Computed values

Calculations on Ba6BiLiN2 in P-6m2 with DFT (PBEsol) yield an energy of formation of -0.6 eV/atom.